Calculated properties

boron carbide (B₁₃C₂), r2SCAN structure
functional: DFT (PBEsol)
resistivity–mean free path product for transport along a, constant-λ approximation: 24.0 ×10⁻¹⁶ Ω m²
c-axis ρ₀λ figure of merit in the constant-mean-free-path approximation: 13.1 ×10⁻¹⁶ Ω m²
ρ×λ figure of merit (constant mean free path, from the isotropic average of the conductivity tensor): 18.8 ×10⁻¹⁶ Ω m²

SnF₄ (001) surface, reaction Sn* + 4 F* + 2 Al(CH3)3(g) → Sn vacancy + SnF2(CH3)2(g) + 2 AlF(CH3)2(g) at a top Sn atom (originally bonded to 6 F), 1.65 nm² cell
functional: ωB97M-V//r2SCAN+rVV10
remark: r2SCAN+rVV10 missed its lab check on which materials etch
ΔE_overall per atom removed: 0.94 eV

O-site N dopant in amorphous InGaZnO (In/Ga/Zn = 1/4/1), at an O site originally bonded to Ga at 1.80 Å, Ga at 1.81 Å, Ga at 2.03 Å
functional: hybrid DFT (HSE06)
remark: a learned potential made the glass; not checked against measurements, and a related check on crystals missed; a single hole may be bound too weakly; one site in one model; includes a lasting rearrangement of the glass
effective two-electron correlation energy (U_eff): 0.08 eV

unimolecular gas-phase decomposition of GaCl(NH₂) to GaCl + NH₂
functional: PBE0-D3(BJ)//ωB97X-D3(BJ)
remark: not checked against measurements
BDE at 0 K: 1.36 eV

TaI₄_ads → TaI₃_ads + I_ads on aluminum-terminated Al₃Ta(110)
functional: r2SCAN+rVV10//rev-vdW-DF2
remark: the same calculation in rev-vdW-DF2 missed its lab check
forward barrier Ea,fwd, referenced to the adsorbed reactant: 0.12 eV

regular homopolar Si-Si bond near the Si₄O₅N₂/Si(001) interface, 1.0 Å into the Si from interface 1, total charge 0, reaction: Si-Si + H2O → Si-OH + H-Si
functional: HISS
remark: one path at one site in one model; not checked against measurements
initial-state energy relative to the isolated neutral site and gas-phase H₂O: -0.25 eV
transition-state energy relative to the isolated neutral site and gas-phase H₂O: 2.07 eV
energy of the final state with respect to the neutral site plus free H₂O: 0.00 eV

N₂O adsorbate on clean α-quartz SiO₂(0001), siloxane-terminated, coverage 0.70 per nm², intact
functional: rev-vdW-DF2//r2SCAN+rVV10
remark: not checked against measurements
energy of adsorption, negative when adsorption is favorable: -0.18 eV

low-density amorphous InGaZnO₄ (4.75 g/cm³), O atom (bonded to 1 In and 2 Ga at 1.86 to 2.23 Å), defect-free, quenched sample 2
functional: DFT (r2SCAN)
remark: such values missed their lab check; a learned potential made the glass
electric quadrupole coupling constant C_Q of the O-17 nucleus: 4.12 MHz
EFG asymmetry parameter η: 0.13

monoclinic HfO2 (P21/c), Re on Hf's site, net spin 1 μB at charge +2 and 2 μB at charge +1
functional: DFT (r2SCAN)
remark: the host also self-traps holes; such energies were too low in their lab check
vertical photoluminescence energy for hole capture at charge +1: 0.45 eV
vertical photoionization energy for hole emission from charge state +2: 2.20 eV

CH₃CCH* on Si-terminated IrSi(011) (setting with b < a < c)
functional: rev-vdW-DF2
remark: this method missed its lab check on binding energies
harmonic free energy of adsorption at 10 Pa and 200 °C: -0.78 eV
harmonic free energy of adsorption at 10 Pa and 300 °C: -0.51 eV
harmonic free energy of adsorption at 10 Pa and 400 °C: -0.24 eV

gaseous CCl2, name: dichloromethylene
functional: ωB97M-V without VV10//ωB97X-D3(BJ)
electric dipole moment: 1.15 D
mean static electronic polarizability ⟨α⟩: 6.50 Å3

hydroxylated m-ZrO₂(1̄11) with 4.5 bridging OH/nm², loss peak (mostly the O-H stretch of OH bonded to two Zr; the higher in wavenumber of 2 such) in the infrared difference spectrum (after less before, reacting groups only, field normal to the surface, 20 cm-1 line width) of the step O-H* + MoO2Cl2 → O-MoO2Cl* + HCl, 1.3 nm² cell
functional: r2SCAN+rVV10
remark: such values missed their lab check in r2SCAN+rVV10; the product may have lower forms
harmonic normal-mode frequency: 3775 cm^-1

one Ga atom on a free-standing graphene monolayer with a divacancy and 4 substitutional O at its rim
functional: HSE06+rVV10 on r2SCAN+rVV10 geometries
remark: the same calculation in r2SCAN+rVV10 missed its lab check
Eb at the lowest-energy site, relative to the free atom (positive = bound): 1.21 eV
energy at the top of the pass-through barrier, relative to the atom far from the sheet: 0.61 eV
energy at the global minimum site vs. adatom on the pristine sheet: -0.21 eV
transition-state energy for passing through the sheet, relative to an adatom on the pristine sheet: 1.61 eV

free pair of neutral fluorine and bismuth atoms, lowest electronic state found
functional: scalar-relativistic r2SCAN
energy of the second-lowest electron configuration found relative to the lowest at r = 0.25 Å: 0.05 eV
energy of the second-lowest electron configuration found relative to the lowest at r = 0.3 Å: 0.19 eV
energy of the second-lowest electron configuration found relative to the lowest at r = 0.35 Å: 0.50 eV
energy of the second-lowest electron configuration found relative to the lowest at r = 0.4 Å: 0.42 eV
energy of the second-lowest electron configuration found relative to the lowest at r = 0.9 Å: 0.32 eV
energy of the second-lowest electron configuration found relative to the lowest at r = 1 Å: 0.64 eV

the gas-phase dissociative ionization e⁻ + Hf(SiH3)Cl3 → Hf(SiH3)Cl2⁺ + Cl + 2 e⁻
functional: B2GP-PLYP-D3(BJ)//ωB97X-D3(BJ)
remark: not checked against measurements
thermochemical threshold at 0 K: 12.73 eV

the aqueous cleavage of the Zr-N bond of Zr(OH)3-NH2 (a cluster model of the oxidised surface of a nitride of Zr) by HCl, 3 further explicit waters, etchant at 1 mol/L, its parts already together, a path on which the metal first binds the new group
functional: ωB97M-V/SMD//B3LYP-D4
remark: this method missed its lab check; the change with temperature is unreliable; the metal has fewer neighbors than in many solids, so may react far more easily than its film; the metal may hold too few waters; ωB97M-V's barriers on metals are below measured ones
Gibbs free energy of activation ΔG‡ at 80 °C for the greatest climb from the reactants or any previously reached minimum: 59.3 kJ/mol
base-10 logarithm of the per-bond Eyring rate in s⁻¹ at 80 °C and a pre-associated etchant concentration of 1 mol L⁻¹: 4.1

gas-phase dissociative ionization e⁻ + SnMe3(SiH3) → SnMe2(SiH3) + CH3⁺ + 2 e⁻
functional: PBE0-D3(BJ)//ωB97X-D3(BJ)
remark: not checked against measurements
thermochemical threshold at 0 K: 12.80 eV

splitting of surface-bound AlH₂(N(CH₃)₃) into surface-bound AlH₂ and N(CH₃)₃ fragments on the Al-terminated (110) face of Al₃Ti
functional: rev-vdW-DF2
remark: this method missed its lab check
forward barrier Ea,fwd, referenced to the adsorbed reactant: 0.59 eV

NiAs-type RhBi (P6₃/mmc, #194), r2SCAN structure
functional: LAK
remark: the lattice has imaginary phonons at 295 K in one or more functionals
⟨vF⟩: 8.16 ×10⁵ m/s

free-electron attachment to gas-phase Cu(O₂CH) producing the atomic copper anion and neutral O₂CH
functional: PBE0-D3(BJ)//ωB97X-D3(BJ)
remark: not checked against measurements
thermochemical threshold at 0 K: 2.24 eV

Σ31 (7-32)[11-2] symmetric tilt grain boundary in diamond-cubic Si
functional: DFT (r2SCAN)
remark: from thin grains and few k-points, so it can be tenths of an eV off; may depend on the cell's size
EHO − E_VBM(bulk): -0.14 eV
E_LUL − E_CBM,bulk: 0.15 eV

pristine Ru(0001), reaction Ru(C6H6)(chd) → C12H13Ru* + H* (by C-H scission; Ru(C6H6)(chd) = (benzene)(1,3-cyclohexadiene)ruthenium), 1.01 nm² cell, gas at 10 Pa
functional: transition-state theory on rev-vdW-DF2//r2SCAN+rVV10
remark: this method missed its lab check on sticking probabilities; crowded by its periodic images
log10 kr (reverse reaction, kr in s⁻¹) at 250 °C: 8.8
log10 of the reactive uptake coefficient at 250 °C: 0.0

clean (010)-oriented NiSi surface (Pnma convention, b shorter than a and c), Cl atom (bonded to Mo, and to Si of the surface; one of 2 alike) of intact adsorbed MoCl5, coverage 0.89 per nm²
functional: PBEsol ΔSCF on r2SCAN+rVV10 geometries
remark: its lab check passed, but had no case like this; the thin slab distorts; the surface is metastable, as it has a lower form; partly dissociated, with a bond stretched by over 18%; at best metastable, as a reacted form is lower
Cl 2p3/2 core-level binding energy relative to EF (calibrated against one experimental peak): 199.07 eV

amorphous indium gallium zinc oxide with an atomic ratio of In:Ga:Zn = 3:1:2, Zn atom (bonded to 4 O; 3.62 Å from the defect) at interstitial H (charge +1; as a hydroxyl; nearest metals Zn at 2.4 Å, In at 2.7 Å, In at 2.7 Å, In at 2.7 Å and Ga at 3.4 Å)
functional: LAK on r2SCAN geometries
remark: such values missed their lab check; a learned potential made the glass
C_Q(⁶⁷Zn): 20.2 MHz